DFT results

RPBE//rev-vdW-DF2 gives the reaction Ir(Me-amd)* → Ir(CH3NC(CH3)NCH2)* + H* on Ir(111) (Me-amd: N,N'-dimethylacetamidinate) an ETS − EIS, with the adsorbed reactant as initial state of 1.29 eV. optB88-vdW//rev-vdW-DF2 predicts that cyclo[C(CH2CH3)(SiCl3)CHCHCHCH]* decomposition to adsorbed ethylcyclopentadienyl and SiCl3* over Si-terminated NiSi2(111) (remark: the same calculation in rev-vdW-DF2 missed its lab check) has an ETS − EIS, with the adsorbed reactant as initial state of 1.43 eV and an Ea,app (from the gas-phase reactant) of 0.37 eV.